Calculated properties

LaNi12B6 (R-3m) | PBEsol | elastic constant C33 341.0 GPa | elastic constant C44 110.9 GPa | Poisson's ratio (Hill average) 0.287 | longitudinal speed of sound in a polycrystal 6.646 km/s | transverse speed of sound in a polycrystal 3.634 km/s | elastic Debye temperature 560.3 K
Pt5CuSi (P4/mmm, No. 123) | PBEsol | elastic constant C33 309.6 GPa | elastic constant C44 88.23 GPa | Poisson's ratio (Hill average) 0.349 | longitudinal speed of sound in a polycrystal 4.507 km/s | transverse speed of sound in a polycrystal 2.170 km/s | elastic Debye temperature 296.1 K